Simulation summary

We ran DFT-PBEsol on SrScPt2Zn in No. 119 and found that its cell volume per atom is 20.7 Å³/atom. We ran DFT (r2SCAN) on zinc-blende SiGe in No. 216 ((111) biaxial strain, ε = +0.5%) and found that its cell volume per atom is 21.5 Å³/atom. We ran hybrid DFT (HSE06) on MgHgS2 in Cm and found that its cell volume per atom is 22.2 Å³/atom. When Li2Pb2Se3 in No. 12 is calculated with DFT (r2SCAN), the cell volume per atom is 25.9 Å³/atom.